First-principles data

We ran r2SCAN with semicore states on an In atom (bonded to 6 O at 2.08 to 2.58 Å) in amorphous form of InGaZnO4 (defect-free, melt-quenched sample 3) (remark: such values missed their lab check, which had only other elements; a learned potential made the glass) and found that its ¹¹⁵In quadrupolar coupling constant C_Q is 443 MHz.